First-principles data

La2RhSi in P21/m was studied in DFT-r2SCAN (remark: metallic, and in good metals electrons carry most of the heat), where its K/G equals 3.53, its longitudinal acoustic velocity equals 3.77 km s⁻¹, its transverse acoustic velocity equals 1.71 km s⁻¹, its Debye velocity equals 1.93 km s⁻¹, its θ_Debye equals 196 K and its κL,min equals 0.47 W/m-K. CaLa4Zn5 in P4/mmm was studied in DFT-r2SCAN (remark: metallic, and in good metals electrons carry most of the heat), where its K/G equals 1.74, its longitudinal acoustic velocity equals 3.71 km s⁻¹, its transverse acoustic velocity equals 2.11 km s⁻¹, its Debye velocity equals 2.35 km s⁻¹, its θ_Debye equals 236 K and its κL,min equals 0.50 W/m-K. BaCu(CO3)F2 in P63/m was studied in DFT-r2SCAN, where its K/G equals 2.03, its longitudinal acoustic velocity equals 4.91 km s⁻¹, its transverse acoustic velocity equals 2.67 km s⁻¹, its Debye velocity equals 2.98 km s⁻¹, its θ_Debye equals 384 K and its κL,min equals 1.1 W/m-K. K4P2O6·4H2O in Cc was studied in DFT-r2SCAN, where its K/G equals 2.53, its longitudinal acoustic velocity equals 4.85 km s⁻¹, its transverse acoustic velocity equals 2.47 km s⁻¹, its Debye velocity equals 2.77 km s⁻¹, its θ_Debye equals 359 K and its κL,min equals 1.0 W/m-K.